DFT results

crystal & space group & system & theory & enthalpy of solution of Ge [eV] & Ge solution enthalpy at saturation [eV] & Ge-induced volume change per dopant atom [Å³] \\
\hline
Ir3Si2 & P-3m1 & dilute Ge solute & r2SCAN meta-GGA & -0.36 & 0.31 & 2.9 \\
Mo$_3$B$_2$ & P4/mbm, #127 & germanium dissolved at low concentration & r2SCAN meta-GGA & 1.44 & 2.06 & 10.1 \\
V$_8$GaC$_4$ & C2/m, #12 & germanium dissolved at low concentration & r2SCAN meta-GGA & -0.63 & 0.03 & -0.6 \\
MgSi$_{23}$ & Pm$\bar{3}$n, #223 & germanium dissolved at low concentration & r2SCAN meta-GGA & -0.03 & 0.41 & 2.8 \\